Calculated properties

- Zn2Al2Se3Te2 (P-3m1): r2SCAN+D3(BJ) E_f -0.6 eV/atom